First-principles data

Q: What does r2SCAN on r2SCAN+rVV10 geometries give for an N atom (bonded to H, C and Si, and to Mo of the surface; one of 2 alike) of intact adsorbed SiH2(NHtBu)2 on adsorbate-free Mo (110) facet (0.65 nm⁻² coverage) (remark: at best metastable, as a reacted form is lower)?
A: The Bader charge on N in the ground state is -1.51 e, the final-state Bader charge of N, including the core-hole charge is -1.38 e and the ΔN_Bader of the adsorbate (core-hole state minus ground state, overestimates charge transfer) is 0.61.

Q: What does r2SCAN meta-GGA give for the Sc–Si complex (Sc_Ga–Si_Ga) in gallium nitride (GaN) (charge +1, atom: N with 1 Si at 1.75 Å, 2 Ga at 1.99 to 2.00 Å and 1 Sc at 2.12 Å, 1.8 Å from the defect)?
A: The ground-state Bader charge of N is -1.92 e and the N Bader charge variation ΔQ with respect to the perfect lattice is -0.31 e.

Q: What does r2SCAN meta-GGA give for one additional N atom incorporated in an amorphous Ta50Si20N30 matrix (in one cell, at the highest saddle of the easiest endless path, with nearby atoms Si 1.76, Ta 2.04, Ta 2.13 Å away) (remark: a learned potential made the glass)?
A: The N Bader charge is -1.93 e, the rough estimate of the partial volume of nitrogen is 4.7 Å3 and the maximum atomic displacement in the host (occurring for Si) is 0.75 Å.

Q: What does r2SCAN on r2SCAN+rVV10 geometries give for an N atom (in a molecule with no bond to the surface; bonded to 2 C and Si) of intact adsorbed SiMe3(NEt2) on H-covered Ru(0001) (θ = 1 ML, fcc sites) (0.99 nm⁻² coverage) (remark: at best metastable, as a reacted form is lower; the hole is probably overscreened in this small cell)?
A: The final-state Bader charge of N, including the core-hole charge is -1.34 e and the ΔN_Bader of the adsorbate (core-hole state minus ground state, overestimates charge transfer) is 0.23.